Task: estimate the HSEsol result for As<sub>2</sub>BGa<sub>2</sub>Sb (space group P3m1, #156).
Answer: calculated smallest direct gap 1.441 eV

Q: What does DFT-PBEsol give for the neutral Au vacancy (VAu) in aurostibite (AuSb<sub>2</sub>) (24-atom cell, Au-rich) (remark: doubtful: it includes the strain energy of another functional's geometry)?
A: The formation energy is 1.45 eV.